DFT (r2SCAN) gives Ti3Au5 (space group P4/mmm) (+1.5% shear strain between [001] and [100]) a magnetic moment of 0.30 μB per atom.